compound  system  functional  net spin on all the Mg atoms [electrons]  net spin on all the N atoms [electrons]  net spin on all the O atoms [electrons]
MgO  Va_Mg-N_O, +1 charge state, spin-1, near-Cs symmetry  HSE  0.07  1.40  0.53